Computed values

We ran r²SCAN on a free-standing 0.75 nm diameter [111] nanowire of Nb [Im-3m] (7 atoms per repeat, 300 K, current along the wire) (remark: not checked against measurements; magnetic here, unlike the bulk, perhaps spuriously) and found that its ballistic conductance Gb is 6.94 G₀, its Sharvin conductance per unit area is 1.21 ×10¹⁵ S/m², its specific ballistic conductance (G/A) divided by its bulk value is 0.653, its conductivity ratio σ/σ_bulk assuming equal, constant relaxation times is 0.676 and its percentage of ballistic conductance carried by majority-spin electrons is 62 %. When a freestanding NW (wire axis ∥ [111], D = 0.6 nm) of molybdenum [Im-3m, No. 229] (5 atoms/cell, 300 K, I ∥ wire axis) is calculated with r²SCAN (remark: not checked against measurements; another spin state competes), the ballistic conductance Gb is 6.00 G₀, the Sharvin conductance per unit area is 1.62 ×10¹⁵ S/m², the specific ballistic conductance (G/A) divided by its bulk value is 1.34 and the conductivity ratio σ/σ_bulk assuming equal, constant relaxation times is 1.01. When a freestanding NW (wire axis ∥ [100], D = 0.95 nm) of PtAl [P2_13, No. 198] (24 atoms per unit cell, composition Al12Pt12, T = 300 K, transport along the wire axis) is calculated with r²SCAN (remark: not checked against measurements; very sensitive to the Fermi level), the ballistic conductance Gb is 2.88 G₀, the Sharvin conductance per unit area is 0.312 ×10¹⁵ S/m², the specific ballistic conductance (G/A) divided by its bulk value is 1.54 and the conductivity ratio σ/σ_bulk assuming equal, constant relaxation times is 0.699. We ran PBEsol on rescaled r2SCAN geometries on a freestanding NW (wire axis ∥ [110], D = 1.52 nm) of gold [Fm-3m, No. 225] (30 atoms/cell, 300 K, I ∥ wire axis) (remark: not checked against measurements) and found that its ballistic conductance at E − EF = -0.2 eV is 22.1 G₀, its ballistic conductance at E − EF = -0.1 eV is 21.6 G₀, its ballistic conductance at E − EF = +0.1 eV is 21.2 G₀ and its ballistic conductance at E − EF = +0.2 eV is 20.8 G₀. When a freestanding NW (wire axis ∥ [110], D = 0.59 nm) of rhodium silicide [P2_13, No. 198] (14 atoms per unit cell, composition Rh7Si7, T = 300 K, transport along the wire axis) is calculated with RPBE on rescaled r2SCAN geometries (remark: not checked against measurements), the ballistic conductance at E − EF = -0.2 eV is 0.587 G₀, the ballistic conductance at E − EF = -0.1 eV is 1.00 G₀, the ballistic conductance at E − EF = +0.1 eV is 1.22 G₀ and the ballistic conductance at E − EF = +0.2 eV is 1.44 G₀. We ran RPBE on rescaled r2SCAN geometries on a free-standing 1.3 nm diameter [100] nanowire of Al3Sc [Pm-3m] (32 atoms per repeat, as Al24Sc8, 300 K, current along the wire) (remark: not checked against measurements) and found that its ballistic conductance at E − EF = -0.2 eV is 8.56 G₀, its ballistic conductance at E − EF = -0.1 eV is 8.05 G₀, its ballistic conductance at E − EF = +0.1 eV is 6.87 G₀ and its ballistic conductance at E − EF = +0.2 eV is 6.51 G₀. We ran r²SCAN on a freestanding NW (wire axis ∥ [110], D = 1 nm) of aluminum [Fm-3m, No. 225] (14 atoms/cell, 300 K, I ∥ wire axis) (remark: not checked against measurements) and found that its ballistic conductance at E − EF = -0.2 eV is 16.4 G₀, its ballistic conductance at E − EF = -0.1 eV is 16.1 G₀, its ballistic conductance at E − EF = +0.1 eV is 16.2 G₀ and its ballistic conductance at E − EF = +0.2 eV is 17.7 G₀. We ran RPBE on rescaled r2SCAN geometries on a freestanding NW (wire axis ∥ [100], D = 0.45 nm) of titanium aluminide [P4/mmm, No. 123] (indices of the four-atom cell, 4 atoms per repeat, as Al2Ti2, 300 K, current along the wire) (remark: not checked against measurements) and found that its ballistic conductance Gb is 1.99 G₀, its Sharvin conductance per unit area is 0.934 ×10¹⁵ S/m², its specific ballistic conductance (G/A) divided by its bulk value is 1.10, its conductivity ratio σ/σ_bulk assuming equal, constant relaxation times is 1.16 and its percentage of ballistic conductance carried by majority-spin electrons is 0.0 %. When a freestanding NW (wire axis ∥ [110], D = 0.55 nm) of cobalt monosilicide [P2_13, No. 198] (14 atoms per unit cell, composition Co7Si7, T = 300 K, transport along the wire axis) is calculated with r²SCAN (remark: not checked against measurements; partly reconstructed from the ideal cut; magnetic here, unlike the bulk, perhaps spuriously), the ballistic conductance at E − EF = -0.2 eV is 1.59 G₀, the ballistic conductance at E − EF = -0.1 eV is 0.637 G₀, the ballistic conductance at E − EF = +0.1 eV is 0.775 G₀ and the ballistic conductance at E − EF = +0.2 eV is 1.59 G₀. We ran r²SCAN on a freestanding NW (wire axis ∥ [110], D = 1.66 nm) of nickel disilicide [Fm-3m, No. 225] (63 atoms per unit cell, composition Ni21Si42, T = 300 K, transport along the wire axis) (remark: not checked against measurements) and found that its ballistic conductance Gb is 14.9 G₀, its Sharvin conductance per unit area is 0.538 ×10¹⁵ S/m², its specific ballistic conductance (G/A) divided by its bulk value is 0.976 and its conductivity ratio σ/σ_bulk assuming equal, constant relaxation times is 0.848. When a freestanding NW (wire axis ∥ [100], D = 1.06 nm) of tungsten disilicide [I4/mmm, No. 139] (21 atoms per unit cell, composition W7Si14, T = 300 K, transport along the wire axis) is calculated with RPBE on rescaled r2SCAN geometries (remark: not checked against measurements; functionals differ widely on its moments; its moments gain little, and may vanish with more k-points), the ballistic conductance Gb is 4.42 G₀, the Sharvin conductance per unit area is 0.383 ×10¹⁵ S/m², the specific ballistic conductance (G/A) divided by its bulk value is 2.93 and the conductivity ratio σ/σ_bulk assuming equal, constant relaxation times is 0.929. We ran PBEsol + non-self-consistent spin-orbit coupling on rescaled r2SCAN geometries on a free-standing 0.95 nm diameter [100] nanowire of IrSi [Pnma] (28 atoms per repeat, as Ir14Si14, 300 K, current along the wire) (remark: not checked against measurements; very sensitive to the Fermi level) and found that its ballistic conductance at E − EF = -0.2 eV is 3.04 G₀, its ballistic conductance at E − EF = -0.1 eV is 2.20 G₀, its ballistic conductance at E − EF = +0.1 eV is 2.06 G₀ and its ballistic conductance at E − EF = +0.2 eV is 2.10 G₀. We ran RPBE on rescaled r2SCAN geometries on a free-standing 1.02 nm diameter [110] nanowire of Cu [Fm-3m] (18 atoms per repeat, 300 K, current along the wire) (remark: not checked against measurements) and found that its ballistic conductance at E − EF = -0.2 eV is 12.7 G₀, its ballistic conductance at E − EF = -0.1 eV is 11.5 G₀, its ballistic conductance at E − EF = +0.1 eV is 11.6 G₀ and its ballistic conductance at E − EF = +0.2 eV is 11.6 G₀. We ran PBEsol on rescaled r2SCAN geometries on a free-standing 0.96 nm diameter [2-1-10] nanowire of Os [P63/mmc] (14 atoms per repeat, 300 K, current along the wire) (remark: not checked against measurements; functionals differ widely on its moments) and found that its ballistic conductance at E − EF = -0.2 eV is 13.8 G₀, its ballistic conductance at E − EF = -0.1 eV is 14.9 G₀, its ballistic conductance at E − EF = +0.1 eV is 15.5 G₀ and its ballistic conductance at E − EF = +0.2 eV is 14.3 G₀. We ran r²SCAN on a freestanding NW (wire axis ∥ [100], D = 0.83 nm) of rhodium [Fm-3m, No. 225] (15 atoms/cell, 300 K, I ∥ wire axis) (remark: not checked against measurements; magnetic here, unlike the bulk, perhaps spuriously; functionals differ widely on its moments; a lower magnetic state may have been missed) and found that its ballistic conductance at E − EF = -0.2 eV is 7.21 G₀, its ballistic conductance at E − EF = -0.1 eV is 6.08 G₀, its ballistic conductance at E − EF = +0.1 eV is 7.80 G₀ and its ballistic conductance at E − EF = +0.2 eV is 6.60 G₀. When a freestanding NW (wire axis ∥ [2-1-10], D = 0.94 nm) of ruthenium [P6_3/mmc, No. 194] (14 atoms/cell, 300 K, I ∥ wire axis) is calculated with PBEsol + non-self-consistent spin-orbit coupling on rescaled r2SCAN geometries (remark: not checked against measurements; functionals differ widely on its moments; its moments gain little, and may vanish with more k-points), the ballistic conductance at E − EF = -0.2 eV is 13.5 G₀, the ballistic conductance at E − EF = -0.1 eV is 14.2 G₀, the ballistic conductance at E − EF = +0.1 eV is 14.7 G₀ and the ballistic conductance at E − EF = +0.2 eV is 14.3 G₀. We ran r²SCAN on a free-standing 0.79 nm diameter [100] nanowire of Al3Ti [I4/mmm] (D022 structure, 12 atoms per repeat, as Al9Ti3, 300 K, current along the wire) (remark: not checked against measurements; magnetic here, unlike the bulk, perhaps spuriously) and found that its ballistic conductance at E − EF = -0.2 eV is 2.04 G₀, its ballistic conductance at E − EF = -0.1 eV is 1.57 G₀, its ballistic conductance at E − EF = +0.1 eV is 1.46 G₀ and its ballistic conductance at E − EF = +0.2 eV is 1.89 G₀. When a freestanding NW (wire axis ∥ [100], D = 0.8 nm) of dimolybdenum nitride [I4_1/amd, No. 141] (18 atoms per unit cell, composition Mo12N6, T = 300 K, transport along the wire axis) is calculated with PBEsol on rescaled r2SCAN geometries (remark: not checked against measurements; partly reconstructed from the ideal cut), the ballistic conductance Gb is 4.43 G₀, the Sharvin conductance per unit area is 0.687 ×10¹⁵ S/m², the specific ballistic conductance (G/A) divided by its bulk value is 0.720 and the conductivity ratio σ/σ_bulk assuming equal, constant relaxation times is 0.786. When a freestanding NW (wire axis ∥ [111], D = 0.49 nm) of tantalum [Im-3m, No. 229] (3 atoms/cell, 300 K, I ∥ wire axis) is calculated with r²SCAN (remark: not checked against measurements; magnetic here, unlike the bulk, perhaps spuriously; functionals differ widely on its moments; another spin state competes), the ballistic conductance at E − EF = -0.2 eV is 3.76 G₀, the ballistic conductance at E − EF = -0.1 eV is 3.49 G₀, the ballistic conductance at E − EF = +0.1 eV is 3.45 G₀ and the ballistic conductance at E − EF = +0.2 eV is 3.15 G₀. When a freestanding NW (wire axis ∥ [110], D = 0.92 nm) of tantalum phosphide [I4_1md, No. 109] (20 atoms per unit cell, composition Ta10P10, T = 300 K, transport along the wire axis) is calculated with RPBE on rescaled r2SCAN geometries (remark: not checked against measurements), the ballistic conductance at E − EF = -0.2 eV is 4.48 G₀, the ballistic conductance at E − EF = -0.1 eV is 4.00 G₀, the ballistic conductance at E − EF = +0.1 eV is 4.03 G₀ and the ballistic conductance at E − EF = +0.2 eV is 3.17 G₀. We ran RPBE on rescaled r2SCAN geometries on a freestanding NW (wire axis ∥ [110], D = 0.8 nm) of tungsten [Im-3m, No. 229] (14 atoms/cell, 300 K, I ∥ wire axis) (remark: not checked against measurements; functionals differ widely on its moments; the k-mesh may miscount a channel) and found that its ballistic conductance at E − EF = -0.2 eV is 8.03 G₀, its ballistic conductance at E − EF = -0.1 eV is 6.75 G₀, its ballistic conductance at E − EF = +0.1 eV is 5.24 G₀ and its ballistic conductance at E − EF = +0.2 eV is 6.19 G₀. We ran PBEsol on rescaled r2SCAN geometries on a freestanding NW (wire axis ∥ [100], D = 0.47 nm) of ruthenium monosilicide [Pm-3m, No. 221] (4 atoms per unit cell, composition Ru2Si2, T = 300 K, transport along the wire axis) (remark: not checked against measurements) and found that its ballistic conductance Gb is 3.50 G₀, its Sharvin conductance per unit area is 1.60 ×10¹⁵ S/m², its specific ballistic conductance (G/A) divided by its bulk value is 3.52 and its conductivity ratio σ/σ_bulk assuming equal, constant relaxation times is 1.50. We ran PBEsol on rescaled r2SCAN geometries on a freestanding NW (wire axis ∥ [110], D = 1.2 nm) of rhodium aluminide [Pm-3m, No. 221] (36 atoms per unit cell, composition Al18Rh18, T = 300 K, transport along the wire axis) (remark: not checked against measurements; a slightly lower magnetic state may exist) and found that its ballistic conductance at E − EF = -0.2 eV is 6.27 G₀, its ballistic conductance at E − EF = -0.1 eV is 9.45 G₀, its ballistic conductance at E − EF = +0.1 eV is 9.66 G₀ and its ballistic conductance at E − EF = +0.2 eV is 6.73 G₀. When a free-standing 0.48 nm diameter [100] nanowire of TiN [Fm-3m] (8 atoms per repeat, as Ti4N4, 300 K, current along the wire) is calculated with r²SCAN (remark: not checked against measurements), the ballistic conductance at E − EF = -0.2 eV is 3.00 G₀, the ballistic conductance at E − EF = -0.1 eV is 3.00 G₀, the ballistic conductance at E − EF = +0.1 eV is 3.00 G₀ and the ballistic conductance at E − EF = +0.2 eV is 3.09 G₀. We ran r²SCAN on a freestanding NW (wire axis ∥ [110], D = 1.03 nm) of silver [Fm-3m, No. 225] (14 atoms/cell, 300 K, I ∥ wire axis) (remark: not checked against measurements) and found that its ballistic conductance Gb is 9.99 G₀, its Sharvin conductance per unit area is 0.928 ×10¹⁵ S/m², its specific ballistic conductance (G/A) divided by its bulk value is 1.02 and its conductivity ratio σ/σ_bulk assuming equal, constant relaxation times is 0.998. When a freestanding NW (wire axis ∥ [001], D = 1.26 nm) of nickel monosilicide [Pnma, No. 62] (58 atoms per unit cell, composition Ni29Si29, T = 300 K, transport along the wire axis) is calculated with RPBE on rescaled r2SCAN geometries (remark: not checked against measurements; partly reconstructed from the ideal cut), the ballistic conductance Gb is 5.33 G₀, the Sharvin conductance per unit area is 0.323 ×10¹⁵ S/m², the specific ballistic conductance (G/A) divided by its bulk value is 0.660 and the conductivity ratio σ/σ_bulk assuming equal, constant relaxation times is 0.231. We ran RPBE on rescaled r2SCAN geometries on a freestanding NW (wire axis ∥ [110], D = 1.48 nm) of copper dialuminide [I4/mcm, No. 140] (102 atoms per unit cell, composition Al68Cu34, T = 300 K, transport along the wire axis) (remark: not checked against measurements; the k-mesh may miscount a channel) and found that its ballistic conductance at E − EF = -0.2 eV is 9.23 G₀, its ballistic conductance at E − EF = -0.1 eV is 11.6 G₀, its ballistic conductance at E − EF = +0.1 eV is 11.9 G₀ and its ballistic conductance at E − EF = +0.2 eV is 11.9 G₀. We ran PBEsol on a freestanding NW (wire axis ∥ [100], D = 0.86 nm) of platinum [Fm-3m, No. 225] (15 atoms/cell, 300 K, I ∥ wire axis) (remark: not checked against measurements; another spin state competes; very sensitive to the Fermi level) and found that its ballistic conductance Gb is 3.76 G₀, its Sharvin conductance per unit area is 0.506 ×10¹⁵ S/m², its specific ballistic conductance (G/A) divided by its bulk value is 0.232, its conductivity ratio σ/σ_bulk assuming equal, constant relaxation times is 0.0621 and its percentage of ballistic conductance carried by majority-spin electrons is 49 %. We ran r²SCAN on a free-standing 0.96 nm diameter [0001] nanowire of Pd2Si [P-62m] (18 atoms per repeat, as Pd12Si6, 300 K, current along the wire) (remark: not checked against measurements) and found that its ballistic conductance at E − EF = -0.2 eV is 5.56 G₀, its ballistic conductance at E − EF = -0.1 eV is 6.28 G₀, its ballistic conductance at E − EF = +0.1 eV is 4.96 G₀ and its ballistic conductance at E − EF = +0.2 eV is 5.23 G₀. We ran RPBE on rescaled r2SCAN geometries on a free-standing 1.52 nm diameter [110] nanowire of RuAl [Pm-3m] (58 atoms per repeat, as Al29Ru29, 300 K, current along the wire) (remark: not checked against measurements; functionals differ widely on its moments; the k-mesh may miscount a channel) and found that its ballistic conductance at E − EF = -0.2 eV is 13.4 G₀, its ballistic conductance at E − EF = -0.1 eV is 13.4 G₀, its ballistic conductance at E − EF = +0.1 eV is 11.8 G₀ and its ballistic conductance at E − EF = +0.2 eV is 11.8 G₀. We ran PBEsol + non-self-consistent spin-orbit coupling on rescaled r2SCAN geometries on a freestanding NW (wire axis ∥ [100], D = 0.64 nm) of platinum silicide [Pnma, No. 62] (12 atoms per unit cell, composition Pt6Si6, T = 300 K, transport along the wire axis) (remark: not checked against measurements; partly reconstructed from the ideal cut; gapped, so only thermal carriers conduct and the value is very unsure) and found that its ballistic conductance Gb is 0.0216 G₀, its Sharvin conductance per unit area is 0.0053 ×10¹⁵ S/m², its specific ballistic conductance (G/A) divided by its bulk value is 0.0116 and its conductivity ratio σ/σ_bulk assuming equal, constant relaxation times is 0.0025. When a freestanding NW (wire axis ∥ [100], D = 0.62 nm) of tantalum arsenide [I4_1md, No. 109] (6 atoms per unit cell, composition Ta3As3, T = 300 K, transport along the wire axis) is calculated with r²SCAN (remark: not checked against measurements), the ballistic conductance at E − EF = -0.2 eV is 4.98 G₀, the ballistic conductance at E − EF = -0.1 eV is 4.97 G₀, the ballistic conductance at E − EF = +0.1 eV is 4.98 G₀ and the ballistic conductance at E − EF = +0.2 eV is 4.67 G₀.